Simulation summary

Ag1 In3 Ir1 Pt1 Y3 (P3), neutral Ag<sub>In</sub> center, 27-atom simulation cell, with respect to the elemental phases
functional: r²SCAN+SOC
remark: doubtful: it includes the strain energy of another functional's geometry
defect formation enthalpy ΔH<sub>f</sub>: 0.81 eV